formula; symmetry; system; functional; remark; result
InAl3P3Sb; Pmm2; +3% biaxial strain in the (001) plane; LDA; -; "strain energy 13.02 meV atom⁻¹; mean in-plane normal stress in the tension-positive convention 2.919 GPa"
SrCO3; R3m, no. 160; +2% uniaxial strain along [1-100], other dimensions held; PBEsol+D3(BJ); -; "strain energy 2.554 meV atom⁻¹; σ_uniaxial (tensile > 0) 3.298 GPa"
Ruddlesden-Popper Sr2TiO4; -; +2.25% shear strain between [001] and [110]; PET-OMat-S (machine-learned potential); -; "strain energy 1.585 meV atom⁻¹; shearing stress (τ) 1.605 GPa"
Ga4N3As; P3m1, no. 156; +1.5% biaxial strain in the (10-10) plane; GGA-PBEsol; doubtful; strain energy 4.751 meV atom⁻¹
AlPO4; P21; +1.2% biaxial strain in the (001) plane; SOGGA; -; "strain energy -0.064 meV atom⁻¹; mean in-plane normal stress in the tension-positive convention 0.304 GPa"
Tl2SiSe3; P-1; -2.4% biaxial strain in the (001) plane; SevenNet-0 (machine-learned potential); -; "strain energy 1.597 meV atom⁻¹; mean in-plane normal stress in the tension-positive convention -0.337 GPa"
InGaO3; R3c, no. 161; +1.5% biaxial strain in the (0001) plane; r²SCAN; -; "strain energy 6.359 meV atom⁻¹; mean in-plane normal stress in the tension-positive convention 6.090 GPa"
MgZrN2; I41/amd, no. 141; -2% biaxial strain in the (001) plane; PET-MAD-S 1.6 (machine-learned potential); -; "strain energy 13.41 meV atom⁻¹; mean in-plane normal stress in the tension-positive convention -9.718 GPa"
CaS3; Aea2, no. 41; -1.5% biaxial strain in the (001) plane; GAM; -; "strain energy 1.794 meV atom⁻¹; mean in-plane normal stress in the tension-positive convention -0.772 GPa"
orthorhombic LaTaO4; -; +3% biaxial strain in the (100) plane, other dimensions held; r2SCAN+SOC; -; "strain energy 19.74 meV atom⁻¹; mean in-plane normal stress in the tension-positive convention 7.144 GPa"
TiPt4Al; Cmmm; +2% biaxial strain in the (001) plane; EAM (force field); doubtful: it relaxed to a cell whose proportions differ from the given one's by over 8%; "strain energy 5.309 meV atom⁻¹; mean in-plane normal stress in the tension-positive convention 2.554 GPa"
CrTiSi3C5; P3m1, no. 156; +0.5% biaxial strain in the (0001) plane; CHGNet 0.3.0 (machine-learned potential); -; "strain energy 0.305 meV atom⁻¹; mean in-plane normal stress in the tension-positive convention 1.047 GPa"